Calculated properties

compound	space group	theory	average distance from the W site to its 8 nearest neighbors [angstrom]
monoclinic W2CoNiSi8	P2/m, #10	DFT (PBE)	2.592